{"formula": "WPtSe2Te2", "sg": "Pm, No. 6", "xc": "r²SCAN+rVV10", "volume per atom [Å³ per atom]": 24.4}